Calculations on Sr₂ZrNbO₆ (P4/mmm) (pressure: 8 GPa) with GGA-PBE yield a density of states within about 0.2 eV of the Fermi energy of 0.214 states/eV per atom.
Calculations on FeCr2Se4 (C2/m) (+3% biaxial strain in the (010) plane) with GGA-PBEsol yield a density of states within about 0.2 eV of the Fermi energy of 0.981 states/eV per atom.
Calculations on ScTaPb₂Ge₂ (C2) (+1.5% equibiaxial strain in (100)) with GGA-PBE yield a density of states within about 0.2 eV of the Fermi energy of 0.462 states/eV per atom, an energy difference ΔE with respect to the unstrained lattice of 4.851 meV per atom and a mean biaxial stress (tension positive) of 2.399 GPa.
Calculations on PbCuH₄ (P4/mmm) with GGA-PBEsol yield a density of states within about 0.2 eV of the Fermi energy of 0.198 states/eV per atom, a single-crystal elastic constant C11 of 76.47 GPa, a single-crystal elastic constant C12 of 90.34 GPa, a single-crystal elastic constant C13 of 42.51 GPa, a single-crystal elastic constant C33 of 94.79 GPa and a single-crystal elastic constant C44 of -11.27 GPa.